Computed values

LAK on r2SCAN geometries gives a Ga atom (bonded to 4 O; 3.41 Å from the defect) at an O vacancy (charge +2; the missing O was bonded to 1 In, 1 Ga and 1 Zn; nearest metals Zn at 2.0 Å, Ga at 2.3 Å, In at 2.5 Å, Ga at 3.1 Å and Ga at 3.3 Å) in InGaZnO4 in the amorphous phase (remark: such values missed their lab check; a learned potential made the glass) a gallium-71 quadrupolar coupling C_Q of 17.6 MHz.